{"formula": "4H-SiC", "case": "Na at an interstitial site, defect formation energy minimized over growth conditions", "xc": "r2SCAN with HSE06 band edges", "ΔEf(q = +1) with the Fermi energy at the VBM [eV]": 3.88, "ΔEf(q = 0) with the Fermi energy at the VBM [eV]": 6.97}
{"formula": "P₂S₇", "sg": "P2₁/c, No. 14", "case": "H at an interstitial site, defect formation energy minimized over growth conditions", "xc": "r2SCAN+rVV10 with HSE06 band edges", "ΔEf(q = +1) with the Fermi energy at the VBM [eV]": -0.22, "ΔEf(q = 0) with the Fermi energy at the VBM [eV]": 1.55, "ΔEf(q = -1) with the Fermi energy at the VBM [eV]": 2.74}